First-principles data

At the B2GP-PLYP-D3(BJ)//ωB97X-D3(BJ) level, gaseous OsS2 (name: osmium disulfide) (remark: not checked against measurements; not a one-electron transition, so may not be a spectrum's first strong band) shows a vertical detachment energy of the anion of 3.14 eV.
According to PBE0-D3(BJ)//ωB97X-D3(BJ), gaseous Fe(CO)2(NO)2 (name: dicarbonyldinitrosyliron) (remark: not checked against measurements; not a one-electron transition, so may not be a spectrum's first strong band) has a vertical detachment energy of the anion of 2.55 eV.
At the ωB97M-V//ωB97X-D3(BJ) level, gaseous ScI (name: scandium monoiodide) (remark: not checked against measurements; probably a little low, as the bonds to iodine come out too short) shows a vertical detachment energy of the anion of 1.36 eV.
At the PBE0-D3(BJ)//ωB97X-D3(BJ) level, gaseous As(NH2) (name: amidoarsenic) (remark: not checked against measurements) shows a vertical detachment energy of the anion of 0.70 eV.
At the PBE0-D3(BJ)//ωB97X-D3(BJ) level, gaseous ReS (name: rhenium monosulfide) (remark: not checked against measurements; includes a large, rough spin-orbit shift) shows a vertical detachment energy of the anion of 1.92 eV.
At the PBE0-D3(BJ)//ωB97X-D3(BJ) level, gaseous HfMe2 (name: dimethylhafnium) (remark: not checked against measurements) shows a vertical detachment energy of the anion of 0.47 eV.
According to ωB97M-V//ωB97X-D3(BJ), gaseous YCl3(SMe2) (name: trichloro(dimethyl sulfide)yttrium) (remark: not checked against measurements; spin-contaminated; not a one-electron transition, so may not be a spectrum's first strong band) has an anion vertical detachment energy (anion consists of loosely bound fragments) of 4.87 eV.
According to r2SCAN-D4//ωB97X-D3(BJ), gaseous Si2H5Cl (name: chlorodisilane) (remark: not checked against measurements) has a vertical detachment energy of the anion of 1.84 eV.
At the B2GP-PLYP-D3(BJ)//ωB97X-D3(BJ) level, gaseous PH(NH2) (name: amidohydridophosphorus) (remark: not checked against measurements) shows a vertical detachment energy of the anion of 0.88 eV.
At the CCSD(T)//ωB97X-D3(BJ) level, gaseous RhOF2 (name: difluorooxorhodium) (remark: not checked against measurements; spin-contaminated) shows a vertical detachment energy of the anion of 3.90 eV.
At the CCSD(T)//ωB97X-D3(BJ) level, gaseous RuFCl3 (name: trichlorofluororuthenium) (remark: not checked against measurements) shows a vertical detachment energy of the anion of 4.75 eV.
At the ωB97M-V//ωB97X-D3(BJ) level, gaseous Mo(CO)2 (name: dicarbonylmolybdenum) (remark: not checked against measurements) shows a vertical detachment energy of the anion of 1.29 eV.
At the ωB97M-V//ωB97X-D3(BJ) level, gaseous TaOI (name: iodooxotantalum) (remark: not checked against measurements; probably a little low, as the bonds to iodine come out too short) shows a vertical detachment energy of the anion of 2.05 eV.
According to B2GP-PLYP-D3(BJ)//ωB97X-D3(BJ), gaseous Nb(O)H2 (name: dihydridooxoniobium) (remark: not checked against measurements; an electronic state is unsure) has a vertical detachment energy of the anion of 1.75 eV.
According to ωB97M-V//ωB97X-D3(BJ), gaseous CoI(CO)3 (name: tricarbonyliodocobalt) (remark: not checked against measurements; probably a little low, as the bonds to iodine come out too short) has a vertical detachment energy of the anion of 2.51 eV.
According to r2SCAN-D4//ωB97X-D3(BJ), gaseous CH2ClBr (name: bromochloromethane) (remark: not checked against measurements; not a one-electron transition, so may not be a spectrum's first strong band) has an anion vertical detachment energy (anion consists of loosely bound fragments) of 3.39 eV.